isotropic Eliashberg theory in r2SCAN predicts that DyPd2Ga3 (space group P6/mmm, hexagonal) has a T<sub>c</sub> (isotropic Migdal–Eliashberg) of 1.6 K.

DFT (r2SCAN) predicts that LaPt<sub>2</sub>Ag<sub>3</sub> intermetallic (space group P6/mmm) has an ω<sub>max</sub>(Γ) without LO-TO splitting of 245 cm-1, a lowest optical phonon frequency of 43 cm-1 and a frequency of La vibrating in phase with its periodic images of 76 cm-1.